Simulation summary

1. TaNbC2 (space group P-6m2): WC density of states within about 0.2 eV of the Fermi energy 0.812 states/eV per atom, Fermi-surface average of v$_{F}$ 3.572 10⁵ m/s
2. rubidium (space group Im$\bar{3}$m), at 6 GPa: PBE+SOC density of states within about 0.2 eV of the Fermi energy 0.932 states/eV per atom, Fermi-surface average of v$_{F}$ 5.507 10⁵ m/s
3. Ca$_{2}$Pd$_{2}$Ag (space group Immm): LDA density of states within about 0.2 eV of the Fermi energy 0.327 states/eV per atom
4. L12 ScIn$_{3}$: PBEsol density of states within about 0.2 eV of the Fermi energy 0.491 states/eV per atom, Voigt–Reuss–Hill shear modulus 26.85 GPa, Hill-averaged Young's modulus 70.86 GPa, stiffness matrix element C11 102.4 GPa, stiffness matrix element C12 46.88 GPa, stiffness matrix element C44 26.28 GPa